lutetium aluminum oxide (LuAlO$_3$) [No. 8], neutral missing Lu atom (v$_\text{Lu}$) (7-fold site), 30-atom cell by DFT (PBE) => total magnetic moment per cell 3.001 Bohr magnetons, maximum local spin moment 0.361 Bohr magnetons
palladium bromide (PdBr$_2$) [No. 15], substitutional Te impurity at the Br site (Te$_\text{Br}$), 4.17% Te by DFT (PBEsol) => total magnetic moment per cell 1 Bohr magnetons, maximum local spin moment 0.579 Bohr magnetons
La2TiBiO6 [R3], Zr substituting for Ti, 1 in 4 by r2SCAN meta-GGA => total magnetic moment per cell 4 Bohr magnetons, maximum local spin moment 0.111 Bohr magnetons
Ga$_2$Al$_2$SbPAs$_2$ [No. 42], neutral missing Ga atom (v$_\text{Ga}$), 32-atom cell by DFT (PBEsol) (remark: doubtful) => total magnetic moment per cell 0.209 Bohr magnetons, maximum local spin moment 0.025 Bohr magnetons